Simulation summary

Sn3Te2Se (P-3m1, No. 164), (10-10) facet, terminated by Sn (out of SnTe), with Te (out of SnTe) and SnSe beneath / r²SCAN+rVV10 / surface energy 0.39 J/m2
Ca2Fe2Ge2C (C2/m), (100) surface, ending in half a plane of C over Ca / DFT-r2SCAN / surface energy 1.48 J/m2